Simulation summary

r²SCAN predicts that Ca₂Pd₄GaGe₃ in P-4m2 has a Ca 3d partial density of states at the Fermi level per eV per Ca atom of 0.40, a Pd 4d partial density of states at the Fermi level per eV per Pd atom of 0.29, a Ga 4s partial density of states at the Fermi level per eV per Ga atom of 0.052, a Ga 4p partial density of states at the Fermi level per eV per Ga atom of 0.49, a Ge 4s partial density of states at the Fermi level per eV per Ge atom of 0.049 and a Ge 4p partial density of states at the Fermi level per eV per Ge atom of 0.56. r²SCAN gives Ca₂RuRhSi₂ in P-4m2 a Ca 3d partial density of states at the Fermi level per eV per Ca atom of 0.52, a Ru 4d partial density of states at the Fermi level per eV per Ru atom of 0.45, a Rh 4d partial density of states at the Fermi level per eV per Rh atom of 0.26 and a Si 3p partial density of states at the Fermi level per eV per Si atom of 0.30. r²SCAN predicts that Y₂Ir₂In in C2/c has an Y 4d partial density of states at the Fermi level per eV per Y atom of 0.68, an Ir 5d partial density of states at the Fermi level per eV per Ir atom of 0.63, an In 5s partial density of states at the Fermi level per eV per In atom of 0.081 and an In 5p partial density of states at the Fermi level per eV per In atom of 0.44. r²SCAN predicts that ScZrNiCu in F-43m has a Sc 3d partial density of states at the Fermi level per eV per Sc atom of 0.58, a Zr 4d partial density of states at the Fermi level per eV per Zr atom of 1.18, a Ni 3d partial density of states at the Fermi level per eV per Ni atom of 0.48 and a Cu 3d partial density of states at the Fermi level per eV per Cu atom of 0.13. r²SCAN gives CaSc₃Ni₈ in R3m a Ca 3d partial density of states at the Fermi level per eV per Ca atom of 0.17, a Sc 3d partial density of states at the Fermi level per eV per Sc atom of 0.35 and a Ni 3d partial density of states at the Fermi level per eV per Ni atom of 0.61. r2SCAN+rVV10 gives AuSn₂Te in R3m an Au 5d partial density of states at the Fermi level per eV per Au atom of 0.062, a Sn 5s partial density of states at the Fermi level per eV per Sn atom of 0.072, a Sn 5p partial density of states at the Fermi level per eV per Sn atom of 0.45, a Te 5s partial density of states at the Fermi level per eV per Te atom of 0.033 and a Te 5p partial density of states at the Fermi level per eV per Te atom of 0.27. r²SCAN gives RhIrO₄ in Cmmm a Rh 4d partial density of states at the Fermi level per eV per Rh atom of 0.53, an Ir 5d partial density of states at the Fermi level per eV per Ir atom of 0.90 and an O 2p partial density of states at the Fermi level per eV per O atom of 0.30. r²SCAN gives MnSb in Pmma a Mn 3d partial density of states at the Fermi level per eV per Mn atom of 0.51, a Sb 5s partial density of states at the Fermi level per eV per Sb atom of 0.026 and a Sb 5p partial density of states at the Fermi level per eV per Sb atom of 0.29. r²SCAN predicts that Sr₂Pt₂Zn₃ in C2/m has a Sr 4d partial density of states at the Fermi level per eV per Sr atom of 0.52, a Pt 5d partial density of states at the Fermi level per eV per Pt atom of 0.17 and a Zn 3d partial density of states at the Fermi level per eV per Zn atom of 0.008. r2SCAN+U gives BaTbMn₂O₅ in P4/nmm a Ba 5d partial density of states at the Fermi level per eV per Ba atom of 0.001, a Tb 5d partial density of states at the Fermi level per eV per Tb atom of 0.006, a Mn 3d partial density of states at the Fermi level per eV per Mn atom of 0.16 and an O 2p partial density of states at the Fermi level per eV per O atom of 0.045. r²SCAN gives Sr₂AuSn₃ in Cm a Sr 4d partial density of states at the Fermi level per eV per Sr atom of 0.47, an Au 5d partial density of states at the Fermi level per eV per Au atom of 0.082, a Sn 5s partial density of states at the Fermi level per eV per Sn atom of 0.078 and a Sn 5p partial density of states at the Fermi level per eV per Sn atom of 0.50. r²SCAN gives Rh₄BeSi₂ in P4/mmm a Rh 4d partial density of states at the Fermi level per eV per Rh atom of 0.33 and a Si 3p partial density of states at the Fermi level per eV per Si atom of 0.16.